In4Co4BiSb3 (space group P-43m) (+2% uniaxial strain along [110]) was studied in r2SCAN, where its cell volume per atom equals 20 Å³/atom. RbCrTeS (space group Cm) was studied in PBEsol, where its shear modulus (VRH average) equals 21.36 GPa, its Hill Young's modulus EH equals 55.00 GPa, its ω_max(Γ) of the simulation cell equals 291.9 cm⁻¹, its largest local spin magnetic moment μ_spin equals 2.926 μB, its mixing energy relative to RbCrS2 and RbCrTe2 in the R3m structure equals 56.28 meV atom⁻¹ and its νH equals 0.287. LaYCu2 (space group Fm-3m) was studied in HSE06, where its theoretical energy band gap equals 0.0 eV. NaYAs2O7 (space group C2) (-2% [100] uniaxial strain) was studied in DSH, where its theoretical smallest valence-to-conduction band gap at the same k-point equals 8.221 eV. WO3 (space group P4/nmm) (applied [001]–[110] shear of +3%) was studied in HSE06 (remark: without LO-TO splitting), where its highest-frequency Γ mode without LO–TO splitting equals 1078 cm⁻¹. full-Heusler ZrRu2Sn was studied in r2SCAN+SOC, where its cell volume per atom equals 17 Å³/atom. TiNbZn2 (space group P4/mmm) (+2% [100] uniaxial strain) was studied in rev-vdW-DF2 (remark: without LO-TO splitting), where its highest-frequency Γ mode without LO–TO splitting equals 281 cm⁻¹. Within PBEsol+DMFT, PdPt2Te3Se3 (space group R3) is found to have a largest persistent d-electron local moment in the paramagnet of 0.048 μB, a largest instantaneous d-shell magnetic moment of 0.868 μB and a mass enhancement factor of 1.016. Within r2SCAN, D022 VNi3 (+0.8% [001] uniaxial strain) is found to have a strain averaged over the two transverse directions of -0.279 %. Within PBEsol, HfPd3Zn2 (space group P4/mmm) (remark: without LO-TO splitting) is found to have a highest-frequency Γ mode without LO–TO splitting of 197 cm⁻¹. Within MS1, LuCoIn5 (space group P4/mmm) is found to have an E_f of -0.3 eV/atom. Within r2SCAN+D3(BJ)-ATM, Be3ZnTe4 (space group P-43m) is found to have an average electronic part of the relative permittivity of 7.141, a long-wavelength refractive index n∞ averaged over polarisation directions of 2.672 and a birefringence n∥ − n⊥ relative to the optic axis of 0.000.